Computed values

Q: What does rev-vdW-DF2 give for the reaction Mo((CH3)3CN)2(NH)* → Mo((CH3)3CN)(NH)* + (CH3)3CN* on Mo/N-terminated β-Mo2N(001) (remark: this method puts whole depositions too far uphill; the program warned about an electronic state)?
A: The reaction energy (each species adsorbed separately) is -0.08 eV.

Q: What does ωB97M(2)//PBE0-D3(BJ) give for the gas-phase reaction LaCp3(py) → LaCp3 + pyridine (py: pyridine) (remark: not checked against measurements)?
A: The bond dissociation enthalpy at 298 K is 86.2 kJ/mol.

Task: estimate the ωB97X-D3(BJ) result for the transition state of the gas-phase abstraction Pt(CH3)2(cod) + OH → Pt(cyclo[CH2CH2CHCHCH2CHCHCH])(CH3)2 + H2O (doublet path; cod: 1,5-cyclooctadiene).
Answer: magnitude of the imaginary frequency 796 cm-1, total Hirshfeld charge on the first reactant's atoms 0.11 e and net spin population on the first reactant's atoms 0.33

Q: What does r²SCAN-D4/SMD//B3LYP-D4 give for HCl + In(OH)2(NH2)(H2O) → NH3 + InCl(OH)2(H2O) (in water) (non-ionized species at 1 mol·L⁻¹ in pure water, solvent not modeled explicitly) (remark: checked against only a few measurements)?
A: The Gibbs energy of reaction at 25 °C is -55.3 kJ/mol.

Task: estimate the CCSD(T)//ωB97X-D3(BJ) result for gaseous SO (name: sulfur monoxide).
Answer: adiabatic electron affinity 1.08 eV

Q: What does ωB97M-V//ωB97X-D3(BJ) give for gaseous Zr(NH2)⁻ (anion of: amidozirconium)?
A: The ground-state spin multiplicity is 3.

Task: estimate the ωB97M(2)//PBE0-D3(BJ) result for the gas-phase reaction SbH2(OH) → SbH2 + OH (remark: not checked against measurements).
Answer: bond dissociation enthalpy at 298 K 323.0 kJ/mol

Task: estimate the B2GP-PLYP-D3(BJ)//ωB97X-D3(BJ) result for vapor-phase Ni(PF3)3 splitting into neutral Ni(PF3)2 and PF3 fragments (remark: not checked against measurements).
Answer: bond dissociation energy at 0 K 1.80 eV

Task: estimate the B2GP-PLYP-D3(BJ)//ωB97X-D3(BJ) result for dissociative electron attachment to gas-phase WOCl yielding WO⁻ + Cl (remark: not checked against measurements).
Answer: thermochemical threshold energy at 0 K 3.63 eV

Q: What does ωB97M-V/SMD//B3LYP-D4 give for the nucleophilic cleavage of the Si–Si bond by HO2⁻(aq) (O–O intact) in the silicon model cluster SiH(SiH3)2-SiH3 (3 added explicit waters, c(etchant) = 1 mol/L, along the associative path) (remark: this method missed its lab check)?
A: The Gibbs energy barrier at 25 °C (largest rise from the reactants or any minimum reached first) is 83.5 kJ/mol, the log10 of the Eyring rate per bond in s⁻¹ (25 °C, 1 mol/L of etchant) is -1.8 and the log10 of the second-order Eyring rate constant per bond in L mol⁻¹ s⁻¹ (25 °C, dilute limit) is -1.8.

Task: estimate the HSE06 ΔSCF on r²SCAN+rVV10 geometries result for a surface O atom (bonded to H and 2 Zr; 0.1 Å above the adsorbate-free surface's top heavy atom) beside reacted HCl (split into Cl (on Zr) and H (on O)) on bare monoclinic ZrO2(-111) (coverage 0.75 per nm²) (remark: its lab check passed, but had no case like this; other products may be lower).
Answer: core-level O 1s binding energy (from the vacuum level of the adsorbate-free surface, calibrated to one measured line) 536.75 eV and core-level O 1s binding-energy shift (relative to the substrate's own line) 1.57 eV

Q: What does transition-state theory on optB88-vdW//r²SCAN+rVV10 give for tricarbonyl(trimethylenemethane)ruthenium adsorbed on a full inhibitor layer of acetic acid (bound by AcOH + OH* → C2H3O2* + H2O; 6.7 per nm²), less one molecule per cell, on amorphous HfO2 with 6.7 OH per nm² (1.19 nm² cell, gas at 10 Pa) (remark: not checked against measurements; one patch of a glass that a learned potential made; with estimated vibrations)?
A: The log10 of the equilibrium fractional coverage by the intact molecule, ignoring reactions (250 °C) is -7.8.

Q: What does rev-vdW-DF2 give for a 5-layer stack of MoS2 in AbA BcB CbC BcB CaC stacking (stacking sequence read from the bottom up, capital letters denote anions) (remark: not checked against measurements)?
A: The spacing between the facing atomic planes of layers 1 and 2 (from the bottom) is 3.017 Å, the spacing between the facing atomic planes of layers 2 and 3 (from the bottom) is 3.040 Å, the spacing between the facing atomic planes of layers 3 and 4 (from the bottom) is 3.041 Å and the spacing between the facing atomic planes of layers 4 and 5 (from the bottom) is 3.018 Å.

Task: estimate the DFT (PBEsol) result for random substitution of silicon by carbon in nickel disilicide (NiSi2) (No. 225) (Si-site fraction 9%, overall site fraction 5.8/100) (remark: many defects may have changed form on relaxing).
Answer: typical distance from C to the nearest C 3.33 Å, typical distance from C to the nearest Ni 2.08 Å, typical distance from C to the nearest Si 2.13 Å, typical distance from Ni to the nearest Ni 3.61 Å, typical distance from Ni to the nearest Si 2.28 Å and typical distance from Si to the nearest Si 2.60 Å

Q: What does rev-vdW-DF2 give for adsorbed AlCl4 on Al/Co-terminated CoAl(110) (remark: this method missed its lab check; a bond is so stretched that an adsorbate may be little more than its pieces; some starts fell apart, so it may be short-lived)?
A: The formation energy (against Al(s), HCl(g) and H2(g)) is -6.56 eV.

Task: estimate the optB88-vdW//rev-vdW-DF2 result for the dissociation step *SiFN(CH3)2 → *N(CH3)2 + *SiF on the (111) facet of NiSi terminated by both Ni and Si (remark: not checked against measurements; the surface itself rearranges).
Answer: reaction energy (each species adsorbed separately) -0.20 eV

Q: What does ωB97X-D3(BJ) give for gaseous ReO3(OH)⁺ (doublet, cation of: hydroxotrioxorhenium)?
A: The shortest Re-O distance (center to ligand) is 1.658 Å, the longest Re-O distance (center to ligand) is 1.833 Å, the smallest O-Re-O angle is 104 degrees and the largest O-Re-O angle is 113 degrees.

Q: What does harmonic transition-state theory on r²SCAN+rVV10//rev-vdW-DF2 give for the cleavage of adsorbed IrO(hfac) into surface-bound IrO and hexafluoroacetylacetonate fragments on Ir(211) (hfac: hexafluoroacetylacetonate) (remark: the same calculation in rev-vdW-DF2 missed its lab check on barriers; the saddle is mainly another motion than the bond's breaking)?
A: The log10 of the forward rate constant in s⁻¹ (200 °C) is 6.6, the log10 of the forward rate constant in s⁻¹ (300 °C) is 7.7, the log10 of the forward rate constant in s⁻¹ (400 °C) is 8.5 and the log10 of the backward rate constant in s⁻¹ (300 °C, per site at unit coverages) is 1.6.

Q: What does DD-RSH-CAM give for the Gd_{Al} defect in aluminum nitride (AlN)?
A: The emission width at 300 K (electron capture at charge +1) is 0.61 eV.

Q: What does r²SCAN on r²SCAN+rVV10 geometries give for a surface Si atom (bonded to 2 O and C, and to Cl of the adsorbate; 1.9 Å below the adsorbate-free surface's top heavy atom) beside reacted BCl3 (split into CH3BCl2 (with CH3 from the slab, with no bond to the surface) and Cl (on Si)) on CH3-terminated amorphous SiO2 (4.1 Si-CH3 nm⁻²) (adsorption density 0.69 nm⁻²) (remark: one small patch, and a learned potential made the glass; other products may be lower)?
A: The Bader charge of Si (ground state) is 3.05 e and the Bader charge of Si (with the core hole, counting its charge) is 2.76 e.

Q: What does rev-vdW-DF2 give for Al(hfac) adsorbed on Cu(111) (hfac: hexafluoroacetylacetonate) (remark: this method missed its lab check)?
A: The formation energy (against Al(s), H2O(g), CH4(g), HF(g) and H2(g)) is 7.45 eV.

Q: What does PBE0-D3(BJ)//ωB97X-D3(BJ) give for the gas-phase ion-pair formation e⁻ + YMe2(OH) → YMe(OH)⁺ + CH3⁻ + e⁻ (remark: not checked against measurements)?
A: The thermochemical threshold energy at 0 K is 8.39 eV.

Q: What does r2SCAN meta-GGA give for O solute at the Σ17 (530)[001] symmetrical tilt GB in bcc Mo (solute in its most stable interstitial site, area per solute 0.87 nm²) (remark: this method missed its lab check)?
A: The segregation energy from an interstitial site in bulk Mo (negative if bound) is -2.30 eV.

Task: estimate the rev-vdW-DF2 result for bond scission in CHC* to give CH* and a carbon adatom on Rh(111) with a pre-existing iodine adlayer of 4.0 atoms per nm² (surface cell area 1.01 nm²) (remark: this method missed its lab check on clean surfaces' barriers; the saddle has no imaginary mode on a rigid slab; the barrier may be too low, as DFT didn't follow the whole path).
Answer: activation barrier from the adsorbed reactant 0.77 eV, reverse activation barrier from the separately adsorbed products 1.17 eV and energy of the transition state less that on the clean surface, both relative to the gas 0.57 eV

Task: estimate the r2SCAN meta-GGA result for an O atom (bonded to 4 Zn; 3.76 Å from the defect) at interstitial H (charge -1; as a hydroxyl; nearest metals Zn at 2.4 Å, Zn at 2.4 Å, Zn at 2.6 Å, Zn at 2.6 Å and Zn at 3.3 Å) in amorphous gallium-zinc oxide (1:5 Ga:Zn) (remark: not checked against measurements; a learned potential made the glass; it may ionize in a larger cell; metals trap two of the electrons, and in HSE06 such forms are almost never as stable as charge +1; includes a lasting rearrangement of the glass; without the cell's charged background, about 0.2 eV higher per unit of positive charge; with the core hole its sign may differ).
Answer: initial-state O 1s binding-energy shift (relative to its element's mean in the defect-free film) -0.09 eV and initial-state O 1s binding-energy shift (relative to the same atom without the defect) -0.14 eV

Task: estimate the rev-vdW-DF2 result for the reaction CF2C(O)CHC(CF3)O* → CF3CCHC(CF2)O* + O* on Al-terminated θ-CuAl2(001) (remark: not checked against measurements).
Answer: reaction energy (each species adsorbed separately) -1.47 eV

Q: What does ωB97X-D3(BJ) give for gaseous MoF4(NH2) (name: amidotetrafluoromolybdenum)?
A: The zero-point energy is 0.975 eV, the lowest harmonic wavenumber is 138 cm-1 and the highest harmonic wavenumber is 3674 cm-1.

Task: estimate the rev-vdW-DF2 result for TaNF3 adsorbed on the N termination of epsilon-TaN(10-11).
Answer: shortest bond from adsorbate Ta to surface N 2.11 Å, shortest bond from adsorbate Ta to surface Ta 2.73 Å, shortest bond from adsorbate F to surface Ta 2.04 Å, shortest bond from adsorbate N to surface Ta 2.06 Å, longest Ta-F bond length within the adsorbate 2.29 Å and Ta-N bond length within the adsorbate 1.91 Å

Task: estimate the transition-state theory on optB88-vdW//r²SCAN+rVV10 result for 1-hexene adsorbed on pristine W(110) (1.13 nm² slab cell, gas phase at 10 Pa) (remark: not checked against measurements).
Answer: log10 of the equilibrium fractional coverage by the intact molecule, ignoring reactions (250 °C) 0.0

Q: What does rev-vdW-DF2 give for SiBr2I(a) → SiBr2(a) + I(a) on the Si-terminated (111) face of TiSi2, Strukturbericht C54 (remark: not checked against measurements)?
A: The reaction energy (each species adsorbed separately) is -0.18 eV.

Q: What does ωB97M(2)//PBE0-D3(BJ) give for the gas-phase reaction In(NEtMe) → InH + MeN=CHMe (remark: not checked against measurements; the saddle lies below the separated products)?
A: The activation enthalpy at 298 K (one step) is 122.9 kJ/mol.

Task: estimate the HSE06 on r²SCAN geometries result for a Ga atom (bonded to 4 O at 1.82 to 1.95 Å) in amorphous indium-gallium oxide (2:1 In:Ga) (quenched structure 2, no defects) (remark: such values missed their lab check; a learned potential made the glass).
Answer: quadrupole coupling C_Q of ⁷¹Ga 26.4 MHz